Compound & Symmetry & Case & Method & Remark & Result \\
\hline
MgCdTe2 & P3m1 & (11-20) surface, 6.9 Å film & WC & doubtful: it includes the strain energy of another functional's geometry & surface energy γ 0.34 J/m^2 \\
trigonal BaNa₂S₂ & P3̄m1 & (112̄0) facet, 13.6 Å thick layer & r2SCAN & - & E_vac − E_VBM 4.55 eV \\
orthorhombic YSc₄N₅ & Immm & - & PET-OMAD-S (machine-learned potential) & - & formation energy -2.02 eV/atom \\
trigonal lanthanum yttrium oxide (LaYO₃) & P3̄m1 & - & PBE+rVV10L & - & calculated direct band gap 3.664 eV \\
rhombohedral TiSSe & R3m & - & PBE+D3(BJ) & - & formation energy -1.14 eV/atom \\
monoclinic Si₈C₇Ge & Pm & neutral silicon vacancy (V_Si) (site 4 of 8), pure-element reservoirs, 32-atom supercell & optB88-vdW & doubtful: it includes the strain energy of another functional's geometry & formation enthalpy 4.68 eV \\
trigonal TaVN₂ & P31m & - & AM05 & - & calculated band gap 0.00 eV \\
Zr4Co7Si6 & Im-3m & neutral Si-on-Co antisite (6-fold site), 34-atom cell & PBEsol & - & DOS within ~0.4 eV of E_F 0.640 states/eV per atom \\
wurtzite aluminum nitride & - & neutral hydrogen at an interstitial site (Hᵢ), 36-atom supercell, Al-rich conditions & revPBE & doubtful: it includes the strain energy of another functional's geometry & formation enthalpy 3.01 eV \\
trigonal CSi₅ & P3m1 & neutral silicon vacancy (V_Si) (site 2 of 5), simulation box of 24 atoms & PBEsol & doubtful & DOS within ~0.4 eV of E_F 0.238 states/eV per atom \\
AlBP2 & P3m1 & (11-20) surface, 7.0 Å film & PET-OMAD-S (machine-learned potential) & - & surface energy γ 0.80 J/m^2 \\
CaI2 & Pnnm & (001) surface, 13.7 Å film & r2SCAN & - & calculated direct band gap 4.165 eV \\
InGaSe3 & R3c & (11-20) surface, 6.8 Å film & PBE & - & E_vac − E_VBM 5.75 eV \\
InGaAsSb & P3m1 & (11-20) surface, 4.4 Å film & PBE & - & E_vac − E_VBM 5.21 eV \\
monoclinic ordered WS₁.₇₅Te₀.₂₅ & Cm & - & PET-MAD-S 1.6+D3(BJ) (machine-learned potential) & without LO-TO splitting & maximum zone-center phonon frequency (no LO-TO splitting) 411 1/cm \\
Mo₂WSe₃Te₃ & - & 2D sheet & r2SCAN & doubtful & electron affinity χ 4.36 eV \\
orthorhombic ordered ZnS₀.₅Se₀.₅ & Pmc2₁ & (010) facet, 20.2 Å thick layer & PBE+D3(BJ) & - & E_vac − E_VBM 5.66 eV \\
trigonal ordered Sc₀.₂₅Al₀.₇₅N & P3m1 & (112̄0) facet, 8.0 Å thick layer & HSE06 & - & E_vac − E_VBM 5.63 eV \\
BaZrPCl & - & 2D sheet & PBEsol & doubtful & electron affinity χ 3.40 eV \\
orthorhombic GaAl₂AsSb₂ & Imm2 & (100) facet, 8.5 Å thick layer & PBE+D3(BJ) & - & calculated band gap 0.83 eV \\
monoclinic In₃Ga₃Sb₂As₄ & Cm & (010) facet, 19.2 Å thick layer & PBE & - & E_vac − E_VBM 4.51 eV \\
alpha-stannous oxide & - & - & LDA & - & DOS within ~0.2 eV of E_F 0.053 states/eV per atom \\
trigonal Ga₃AlN₂P₂ & P3m1 & carbon incorporated on the nitrogen sublattice (C_N) (next to 3 Al and 1 Ga), 1-in-8 replacement & PBE & - & calculated occupied-unoccupied gap 0.000 eV \\
monoclinic Ge₄Si₃C₃ & Cm & arsenic incorporated on the germanium sublattice (As_Ge) (site 3 of 4), 1-in-12 replacement & PBEsol & - & DOS within ~0.4 eV of E_F 0.214 states/eV per atom \\
orthorhombic BAl₂As₂Sb & Imm2 & (100) facet, 5.8 Å thick layer & LDA & doubtful: it includes the strain energy of another functional's geometry & surface energy γ 1.00 J/m^2 \\
SiGe & R-3m & (10-10) surface, 4.6 Å film, hydrogen-capped & r2SCAN & - & E_vac − E_VBM 5.27 eV \\
orthorhombic Si₃CSn₂ & Imm2 & (100) facet, 11.2 Å thick layer & AM05 & - & surface energy γ 0.58 J/m^2 \\
monoclinic Zr₃Si₃N₈ & Pm & - & r2SCAN & doubtful & reciprocal of the direction-averaged inverse hole effective mass 1.494 m₀ \\
orthorhombic HfTiN & Pmn2₁ & (100) facet, 7.9 Å thick layer & LDA & - & calculated band gap 0.00 eV \\
YScInN3 & P3m1 & neutral In vacancy, 24-atom cell & r2SCAN & - & average outward relaxation of the first-neighbor shell around the defect 0.125 angstrom; maximum host-atom displacement Δr_max 0.136 angstrom \\
CaCoNiAs2 & I-4m2 & (100) surface, 4.0 Å film & WC & - & calculated band gap 0.00 eV \\
orthorhombic Ti₄CoAl₇ & Pmmm & zinc incorporated on the aluminum sublattice (Zn_Al) (site 2 of 5), 14.3% Zn doping & PBE & not the ground state & DOS within ~0.4 eV of E_F 0.673 states/eV per atom; spin polarization near the Fermi level -9.79 %; total spin magnetic moment of the cell 1.316 Bohr magnetons; maximum site-projected spin moment 0.997 Bohr magnetons \\